gaseous Hf(SiCl3)(NMe2)3, name: tris(dimethylamido)(trichlorosilyl)hafnium by ωB97X-D3(BJ) -> d(Hf–Si) 2.714 Å, Hf(center)–N(ligand) distance 2.017 Å, angle subtended at Hf by two N atoms 115 °, θ_N-Hf-Si 104 °
gas-phase reaction Hf(CH3O)3Cp + SiH(OSiH3)3 → Hf(Si(OSiH3)3)(CH3O)3 + CpH, second reactant: a molecular model of a hydride; surface modeled: silica by ωB97X-D3(BJ) -> interatomic distance R(Hf-Si) of the newly created bond in the first product 2.72 Å, Mayer bond order of the new Hf-Si bond in the first product 0.90, Hf Hirshfeld charge (first product) 0.74 e, distance between the newly bonded H and C atoms in the second product 1.11 Å, Mayer bond order (MBO) of the newly formed H–C bond in the second product 0.92